Simulation summary

We ran r2SCAN+rVV10 on FrKSnS3 [C2/m] and found that its occupied S 3p band center relative to the valence band maximum is -1.22 eV.
When Ba3SiO5 [P-43m, no. 215] is calculated with r²SCAN, the band-gap shift per unit pressure is 17.4 meV/GPa, the calculated change in band gap per unit volumetric strain is -1.42 eV, the calculated V(∂E_g^dir/∂V) is -1.42 eV and the modulus of hydrostatic compression is 81.4 GPa.
When C8H20Cl3NPd [Immm] is calculated with r2SCAN+rVV10 shifted to the HSE06 gap, the direct optical absorption onset E_onset at 1 μm⁻¹ is 3.72 eV, the calculated optical absorption onset relative to E_g is 0.37 eV, the direct optical absorption onset E_onset at 10 μm⁻¹ is 4.31 eV, the coefficient of direct absorption for 589 nm light is 0.00 per μm and the η_max of an ideal 0.5 μm thick solar cell (direct transitions only) is 0.4 %.
When ScCuGa5 [P4/mmm, no. 123] is calculated with r²SCAN, the (ρλ)_max (worst transport axis) is 13.6 ×10⁻¹⁶ Ω m².
When Pb2VOF6 [C2/c] is calculated with r2SCAN+U, the electric field gradient V_zz at V is 6.47 ×10²¹ V/m², the asymmetry parameter of the electric field gradient at V is 0.13, the modulus of the vanadium nuclear quadrupole coupling e²Qq/h is 8.14 MHz, the position of the highest-frequency peak in the vanadium NQR spectrum is 1.74 MHz, the electric field gradient V_zz at O is 1.38 ×10²¹ V/m² and the asymmetry parameter of the electric field gradient at O is 0.36.
We ran r²SCAN on YNbIr2Sb2 [Pmn21, no. 31] and found that its second-order elastic constant C11 is 243 GPa, its second-order elastic constant C12 is 96.1 GPa, its second-order elastic constant C13 is 101 GPa, its second-order elastic constant C22 is 220 GPa, its second-order elastic constant C23 is 92.7 GPa and its second-order elastic constant C33 is 238 GPa.
We ran r²SCAN on Th5Sc3 [P4/mmm] and found that its density of states at the Fermi level with spin-orbit coupling is 1.27 per eV per atom.
We ran r2SCAN+rVV10 on Tl4SmDy3S8 [R-3m, no. 166] and found that its energy offset between the first and second valence bands is 0.70 eV.